First-principles data

formula; space group; method; Hill shear modulus [GPa]; modulus of elasticity (Hill average) [GPa]; single-crystal elastic constant C11 [GPa]; single-crystal elastic constant C12 [GPa]; single-crystal elastic constant C13 [GPa]; single-crystal elastic constant C33 [GPa]
Cd2AsI; I-42d; PET-MAD-S 1.6 (machine-learned potential); 10.37; 27.87; 35.89; 25.05; 25.61; 45.12